Calculated properties

Compound & System & Theory & Remark & Domain wall (DW) width (shear type, Frenkel-Kontorova estimate) [nm] \\
\hline
parallel MoSi$_2$N$_4$ bilayer with the top layer sliding from AbBcBbA BcCaCcB to AbBcBbA CaAbAaC stacking & under a vertical pressure of 8 GPa, sites lettered from the bottom, anions in capitals & DFT-LDA & the same calculation in r2SCAN+rVV10 missed its lab check & 3.94 \\